Calculated properties

Within PBEsol ΔSCF on r2SCAN+rVV10 geometries, a surface Cu atom (bonded to 9 Cu, and to C of the adsorbate; 0.1 Å above the adsorbate-free surface's top heavy atom; one of 3 alike) beside the adsorbed product of the step CoCp(CO)2 → Co(C5H5)(CO)* + CO* on bare (111)-oriented copper surface (1.14 nm⁻² coverage) (remark: its lab check passed, but had no case like this; not fully relaxed in its magnetic state; the product may have lower forms) is found to have an EB(Cu 2p3/2) (EF = 0, calibrated to one experimental line) of 933.03 eV and a ΔEB(Cu 2p3/2) relative to the substrate line of 0.21 eV.